MACE-MPA-0+D3(BJ) (machine-learned potential) predicts that tetragonal HgCdZnMgTe4 [I-4] has a formation energy from the elements of -0.40 eV per atom. r2SCAN-L gives tetragonal Ni2Co2Fe5Mn [P4mm] (remark: doubtful: it includes the strain energy of another functional's geometry) a formation energy from the elements of 0.07 eV per atom. PBEsol predicts that tetragonal InPd4Y5 [P4/mmm] has a formation energy from the elements of -0.81 eV per atom. PBEsol gives C40 TaGe2 [P6422] a formation energy from the elements of -0.33 eV per atom.